We ran r²SCAN on C bound to the N vacancy in Ti₂N (dititanium nitride) [P4₂/mnm] (C at a site neighboring 6 Ti) (remark: not checked against measurements; the lowest interstitial has a host atom off its site, which may take a high barrier to reach; in the undisturbed crystal it would dissolve less, bind to vacancies much more strongly and perhaps move faster) and found that its interstitial C–vacancy binding energy without zero-point correction (positive = attractive) is 2.01 eV and its E_b of interstitial C to the vacancy (with ZPE, E_b > 0 for attraction) is 2.01 eV.